Simulation summary

MgYCu (C2/m), Cd substituting for Mg, 1 in 12; GGA-PBEsol; D(E) averaged from about 0.4 eV below to about 0.4 eV above EF: 0.722 states/eV per atom